Computed values

GaInO3 (R32) | LDA | highest zone-centre vibration of the computed cell 643.3 cm⁻¹
Ga2ZnO4 spinel | PBEsol | highest zone-centre vibration of the computed cell 685.5 cm⁻¹
SnZr3O8 (I-42m) | MACE-MPA-0+D3(BJ) (machine-learned potential) | highest zone-centre vibration of the computed cell 695.1 cm⁻¹
AlInGa2P4 (I-42m) | PBE+D3(BJ) | highest zone-centre vibration of the computed cell 456.5 cm⁻¹ | energy of mixing from InGaP2 and AlGaP2 in the P-4m2 structure -2.076 meV/atom
SrCa2PbO (P4/mmm) | WC | highest zone-centre vibration of the computed cell 316.8 cm⁻¹
GaAl2ScO6 (Cm) | MACE-MPA-0 (machine-learned potential) | highest zone-centre vibration of the computed cell 767.1 cm⁻¹
CuAu-ordered InGaSb2 (P-4m2) | LDA | highest zone-centre vibration of the computed cell 204.3 cm⁻¹ | energy of mixing from InSb and GaSb in the F-43m structure 15.49 meV/atom
AlGaSbAs (R3m) | PBE | highest zone-centre vibration of the computed cell 324.8 cm⁻¹
SnPb3C2Ge2 (R3m) | PET-MAD-S 1.6 (machine-learned potential) | highest zone-centre vibration of the computed cell 567.6 cm⁻¹
ordered Al0.5In0.5N (P4/mmm) | PET-MAD-S 1.6 (machine-learned potential) | highest zone-centre vibration of the computed cell 665.0 cm⁻¹
In6P3Sb2As (P31m) | PBEsol | highest zone-centre vibration of the computed cell 299.6 cm⁻¹ | energy of mixing from In2PAs and In2PSb in the P3m1 structure -0.812 meV/atom
Cs2CdHgBr6 (Fm-3m) | PET-OMat-S (machine-learned potential) | highest zone-centre vibration of the computed cell 156.5 cm⁻¹